amorphous phase of InGaZnO<sub>4</sub> (270 K/ps quench), Zn atom (bonded to 4 O at 1.90 to 2.11 Å) (the higher in coupling of 2 such), defect-free, quenched sample 2 by r2SCAN with semicore states (remark: such values missed their lab check; a learned potential made the glass) => C_Q(⁶⁷Zn) 41.0 MHz
a-InGaZnO (In:Ga:Zn = 3:1:2), Zn atom (bonded to 4 O; 3.45 Å from the defect) at an O vacancy (charge +2; the missing O was bonded to 2 In and 2 Zn; nearest metals Zn at 2.1 Å, In at 2.4 Å, In at 2.5 Å, Zn at 2.5 Å and In at 3.2 Å) by LAK on r2SCAN geometries (remark: such values missed their lab check; a learned potential made the glass) => C_Q(⁶⁷Zn) 23.1 MHz
a-InGaZnO (In:Ga:Zn = 1:3:2), Zn atom (bonded to 4 O at 1.97 to 2.03 Å), defect-free, quenched sample 7 by r²SCAN (remark: such values missed their lab check; a learned potential made the glass) => C_Q(⁶⁷Zn) 43.2 MHz, asymmetry parameter η of the electric field gradient tensor 0.25
amorphous indium zinc oxide with an atomic In:Zn ratio of 1:3, Zn atom (bonded to 5 O; to 4 O without the defect; 3.03 Å from the defect) at interstitial H (charge -1; as H on metal; nearest metals Zn at 1.6 Å, Zn at 1.9 Å, In at 2.9 Å, Zn at 3.0 Å and Zn at 3.0 Å) by HSE06 on r2SCAN geometries (remark: such values missed their lab check; a learned potential made the glass; usually not the lowest form at this charge) => C_Q(⁶⁷Zn) -19.0 MHz
a-InGaZnO (In:Ga:Zn = 1:1:4), Zn atom (with a share of the trapped electrons; neighbours O at 1.98, 2.00 and 2.02 Å; nearest metal Zn at 2.52 Å; 1.86 Å from the defect) at an O vacancy (charge 0; the missing O was bonded to 4 Zn; nearest metals Zn at 1.5 Å, Zn at 1.8 Å, Zn at 1.9 Å, Zn at 3.2 Å and Zn at 3.3 Å) by r²SCAN (remark: such values missed their lab check; a learned potential made the glass) => C_Q(⁶⁷Zn) -8.1 MHz, asymmetry parameter η of the electric field gradient tensor 0.20
amorphous indium zinc oxide with an atomic In:Zn ratio of 5:1, Zn atom (bonded to 4 O at 1.89 to 2.08 Å), defect-free, quenched sample 1 by r2SCAN with semicore states (remark: such values missed their lab check; a learned potential made the glass) => C_Q(⁶⁷Zn) -17.0 MHz
a-InGaZnO (In:Ga:Zn = 1:1:2), Zn atom (bonded to 4 O; 2.85 Å from the defect) at interstitial H (charge +1; as a hydroxyl; nearest metals Zn at 2.5 Å, Zn at 2.6 Å, In at 2.8 Å, Zn at 2.8 Å and Zn at 2.9 Å) by LAK on r2SCAN geometries (remark: such values missed their lab check; a learned potential made the glass) => C_Q(⁶⁷Zn) 28.0 MHz